{"formula": "O vacancy in a-InGaZnO₄ (quench rate 270 K/ps)", "case": "168-atom cell, configuration 6, Fermi energy at the conduction band edge, ½O₂ reference", "xc": "HSE06", "remark": "a learned potential made the glass; not checked against measurements", "lowest formation energy plus long-range migration barrier (charge +2) [eV]": 3.24}